First-principles data

Calculations on Zr7VMo8O32 [C2] with r²SCAN+U yield an E_form of -2.80 eV atom⁻¹.
With DFT-r2SCAN, we obtain for Hf2S [P63/mmc] an E_form of -1.18 eV atom⁻¹.
Calculations on ZnAlAsSe [R3m] with r²SCAN+rVV10 yield an E_form of -0.71 eV atom⁻¹.
Calculations on InGa7Si8O28 [P1] with DFT-r2SCAN yield an E_form of -2.55 eV atom⁻¹.
With DFT-r2SCAN, we obtain for BaIn2Mg2 [I4/mmm] an E_form of -0.42 eV atom⁻¹.
Calculations on In2Mg6Sr [P4/mmm] with DFT-r2SCAN yield an E_form of -0.20 eV atom⁻¹.
Calculations on GaGeO3 [P-31m] with DFT-HSE06 yield an E_form of -1.71 eV atom⁻¹.
Calculations on Th31Zr [Pm-3m] with DFT-PBEsol yield an E_form of 0.01 eV atom⁻¹.
Calculations on WGa31Sb8As24 [Cm] with r²SCAN+rVV10 yield an E_form of -0.29 eV atom⁻¹.
With DFT-r2SCAN, we obtain for Nb3B4 [Immm] an E_form of -0.84 eV atom⁻¹.
Calculations on NbPdTe5 [Cmcm] with r²SCAN+rVV10 yield an E_form of -0.41 eV atom⁻¹.
Calculations on Li2SiZn [P63/mmc] with DFT-r2SCAN yield an E_form of -0.32 eV atom⁻¹.